[r2SCAN meta-GGA] rhodium(III) fluoride (R-3c), at 300 kelvin: median mean free path (MFP) of heat-conducting phonons = 65 nm, median v_g (heat carriers) = 3.6 km s⁻¹, median relaxation time τ of the heat carriers = 16 ps
[r2SCAN+U] monoclinic FePO4 (P21/c), at 300 K: median mean free path (MFP) of heat-conducting phonons = 30 nm, median v_g (heat carriers) = 3.0 km s⁻¹, median relaxation time τ of the heat carriers = 8.5 ps
[r2SCAN+rVV10] Ge₂S₅ (P-1), at 300 kelvin: median mean free path (MFP) of heat-conducting phonons = 23 nm, median v_g (heat carriers) = 1.6 km s⁻¹, median relaxation time τ of the heat carriers = 13 ps
[r2SCAN meta-GGA] SrTiSi₂O₇ (Cmcm), at 600 kelvin: median mean free path (MFP) of heat-conducting phonons = 1.7 nm, median v_g (heat carriers) = 3.1 km s⁻¹, median relaxation time τ of the heat carriers = 0.63 ps
[r2SCAN+rVV10] SbP₅ (Cm), at 300 kelvin: median mean free path (MFP) of heat-conducting phonons = 25 nm, median v_g (heat carriers) = 2.7 km s⁻¹, median relaxation time τ of the heat carriers = 7.6 ps
[r2SCAN meta-GGA] K₂Y₄Cu₄Se₉ (C2/m), at 300 kelvin: median mean free path (MFP) of heat-conducting phonons = 23 nm, median v_g (heat carriers) = 2.0 km s⁻¹, median relaxation time τ of the heat carriers = 11 ps
[r2SCAN meta-GGA] Na₂LiIrO₄ (P2/m), at 600 kelvin: median mean free path (MFP) of heat-conducting phonons = 6.5 nm, median v_g (heat carriers) = 3.0 km s⁻¹, median relaxation time τ of the heat carriers = 2.1 ps
[r2SCAN meta-GGA] LaMoN₃ (R3c), at 600 kelvin: median mean free path (MFP) of heat-conducting phonons = 8.0 nm, median v_g (heat carriers) = 3.0 km s⁻¹, median relaxation time τ of the heat carriers = 2.6 ps
[r2SCAN meta-GGA] ZnTi(BO3)2 (P21/c), at 300 K: median mean free path (MFP) of heat-conducting phonons = 11 nm, median v_g (heat carriers) = 3.6 km s⁻¹, median relaxation time τ of the heat carriers = 2.9 ps
[r2SCAN meta-GGA] CdGa₄As₄S (R3m), at 600 kelvin: median mean free path (MFP) of heat-conducting phonons = 36 nm, median v_g (heat carriers) = 2.3 km s⁻¹, median relaxation time τ of the heat carriers = 16 ps
[r2SCAN meta-GGA] PbAlIO₆ (P312), at 300 kelvin: median mean free path (MFP) of heat-conducting phonons = 12 nm, median v_g (heat carriers) = 2.3 km s⁻¹, median relaxation time τ of the heat carriers = 7.7 ps
[r2SCAN meta-GGA] SrVTeO₆ (P312), at 300 kelvin: median mean free path (MFP) of heat-conducting phonons = 18 nm, median v_g (heat carriers) = 3.1 km s⁻¹, median relaxation time τ of the heat carriers = 5.7 ps